Relaxed structures from a DFT study of Mg substituting for Si at the (112)[1-10] symmetric tilt grain boundary in C11b MoSi2

They can include metastable forms and reference structures, such as a clean host or a free molecule. Learned potentials proposed many of the starting structures, and made any amorphous part.

A slab (MgMo56Si111), relaxed in r2SCAN with the first 20 atoms held:
168
Lattice="9.056 0 0 4.528 9.0347 0 0 0 40.27" pbc="T T F"
Si 5.659 2.78 17.809
Si 10.187 2.78 17.809
Si 5.659 7.297 17.809
Si 10.187 7.297 17.809
Si 3.395 4.061 18.023
Si 7.923 4.061 18.023
Si 7.923 8.578 18.023
Si 12.451 8.578 18.023
Mo 1.131 0.563 19.155
Mo 5.659 0.563 19.155
Mo 5.659 5.081 19.155
Mo 10.187 5.081 19.155
Si 3.395 4.065 20.284
Si 7.923 4.065 20.284
Si 7.923 8.582 20.284
Si 12.451 8.582 20.284
Si 5.659 2.782 20.499
Si 10.187 2.782 20.499
Si 5.659 7.3 20.499
Si 10.187 7.3 20.499
Mg 1.131 0.473 5.702
Si 3.416 6.772 6.402
Si 7.901 6.772 6.402
Si 3.403 2.153 6.488
Si 7.914 2.154 6.488
Mo 5.659 2.81 7.289
Mo 10.187 2.838 7.313
Mo 5.659 7.303 7.296
Mo 10.187 7.343 7.274
Si 3.384 3.994 7.932
Si 7.934 3.994 7.932
Si 7.931 8.517 7.948
Si 12.443 8.517 7.948
Si 5.659 0.598 8.433
Si 5.659 5.099 8.443
Si 10.187 5.14 8.428
Si 1.131 0.597 8.479
Mo 3.392 1.73 9.18
Mo 7.926 1.73 9.18
Mo 3.388 6.254 9.187
Mo 7.929 6.254 9.187
Si 5.659 2.844 9.802
Si 10.187 2.852 9.814
Si 5.659 7.358 9.803
Si 10.187 7.368 9.797
Si 3.399 3.998 10.473
Si 7.919 3.998 10.473
Si 7.924 8.507 10.479
Si 12.449 8.507 10.479
Mo 1.131 0.601 11.136
Mo 5.659 0.604 11.131
Mo 5.659 5.111 11.136
Mo 10.187 5.118 11.129
Si 3.394 1.726 11.764
Si 7.923 1.726 11.764
Si 3.397 6.241 11.754
Si 7.92 6.241 11.754
Si 5.659 2.869 12.447
Si 10.187 2.87 12.449
Si 5.659 7.384 12.449
Si 10.187 7.385 12.448
Mo 3.393 3.996 13.074
Mo 7.925 3.996 13.074
Mo 7.923 8.513 13.073
Mo 12.451 8.513 13.073
Si 1.131 0.597 13.733
Si 5.659 0.598 13.729
Si 5.659 5.113 13.73
Si 10.187 5.115 13.729
Si 3.395 1.743 14.411
Si 7.923 1.743 14.411
Si 3.395 6.26 14.411
Si 7.923 6.26 14.411
Mo 5.659 2.866 15.064
Mo 10.187 2.866 15.065
Mo 5.659 7.383 15.063
Mo 10.187 7.383 15.062
Si 3.395 4.001 15.599
Si 7.923 4.001 15.599
Si 7.923 8.518 15.599
Si 12.451 8.518 15.599
Si 1.131 0.604 16.403
Si 5.659 0.604 16.402
Si 5.659 5.122 16.403
Si 10.187 5.122 16.403
Mo 3.395 1.739 16.954
Mo 7.923 1.739 16.954
Mo 3.395 6.256 16.954
Mo 7.923 6.256 16.954
Mo 3.395 1.741 21.354
Mo 7.923 1.741 21.354
Mo 3.395 6.259 21.354
Mo 7.923 6.259 21.354
Si 1.131 0.607 21.904
Si 5.659 0.607 21.904
Si 5.659 5.124 21.904
Si 10.187 5.124 21.903
Si 3.395 4.004 22.709
Si 7.923 4.004 22.709
Si 7.923 8.521 22.71
Si 12.451 8.521 22.71
Mo 5.659 2.868 23.244
Mo 10.186 2.868 23.243
Mo 5.659 7.386 23.244
Mo 10.187 7.386 23.244
Si 3.395 1.748 23.897
Si 7.922 1.748 23.897
Si 3.395 6.265 23.897
Si 7.922 6.265 23.897
Si 1.13 0.6 24.575
Si 5.658 0.6 24.573
Si 5.658 5.118 24.573
Si 10.186 5.118 24.574
Mo 3.395 4.001 25.236
Mo 7.922 4.001 25.236
Mo 7.922 8.518 25.237
Mo 12.45 8.518 25.237
Si 5.658 2.878 25.861
Si 10.186 2.877 25.859
Si 5.658 7.395 25.864
Si 10.186 7.394 25.86
Si 3.394 1.73 26.545
Si 7.922 1.73 26.545
Si 3.395 6.247 26.547
Si 7.921 6.247 26.547
Mo 1.13 0.61 27.172
Mo 5.658 0.608 27.174
Mo 5.658 5.127 27.172
Mo 10.186 5.128 27.172
Si 3.395 4.004 27.84
Si 7.922 4.004 27.84
Si 7.92 8.519 27.839
Si 12.452 8.519 27.839
Si 5.658 2.856 28.502
Si 10.186 2.853 28.492
Si 5.658 7.376 28.517
Si 10.186 7.369 28.502
Mo 3.398 1.733 29.132
Mo 7.918 1.733 29.132
Mo 3.392 6.249 29.139
Mo 7.925 6.249 29.139
Si 1.13 0.618 29.818
Si 5.658 0.605 29.789
Si 5.658 5.122 29.788
Si 10.186 5.127 29.8
Si 3.394 3.982 30.468
Si 7.923 3.982 30.468
Si 7.92 8.499 30.465
Si 12.452 8.499 30.465
Mo 5.658 2.865 31.077
Mo 10.186 2.865 31.052
Mo 5.658 7.39 31.05
Mo 10.186 7.374 31.076
Si 3.363 1.724 31.835
Si 7.953 1.724 31.835
Si 3.406 6.258 31.847
Si 7.911 6.258 31.846
Si 5.658 0.594 32.315
Si 5.658 5.136 32.335
Si 1.13 0.548 32.411
Si 10.186 5.109 32.367
Mo 3.386 3.929 32.973
Mo 7.93 3.929 32.973
Mo 7.941 8.493 32.958
Mo 12.431 8.493 32.958
Si 10.185 3.085 33.668
Si 10.186 7.753 33.742
Si 5.658 3.281 33.766
